Formula, System, Method, Remark, BE(Zr 3d5/2) relative to E_vac of the surface prior to adsorption (single-line experimental calibration) [eV]
pristine monoclinic ZrO2(-111), "surface Zr atom (bonded to 6 O, and to N of the adsorbate; 0.9 Å below the adsorbate-free surface's top heavy atom; one of 2 alike) beside intact adsorbed SiH(NMe2)3, coverage 0.75 per nm²", HSE06 ΔSCF on r2SCAN+rVV10 geometries, "its lab check passed, but had no case like this; its calibration, in a metal, may not carry over; less sure, as electrons probably drifted into a level that the hole pulls down; less sure for a transition metal in a compound", 186.53
α-cristobalite-type SiO2(101) with a surface NH2 concentration of 4.9 × 10¹⁸ m⁻², "Zr atom (in C6H18N3Zr; bonded to 3 N, and to 2 N of the surface) of the adsorbed product of the step N-H* + Zr(NMe2)4 → N-Zr(NMe2)3* + HNMe2, coverage 0.61 per nm²", PBEsol ΔSCF on r2SCAN+rVV10 geometries, "its lab check passed, but had no case like this; one of several forms of this termination; the surface is metastable, as it has a lower form; its calibration, in a metal, may not carry over; the product may have lower forms; less sure for a transition metal in a compound", 184.40